Calculated properties

At the r2SCAN+D3(BJ) level, an atomically thin sheet of WV3Se8 (Cm) (number of layers: 1) shows a work function of 5.69 eV.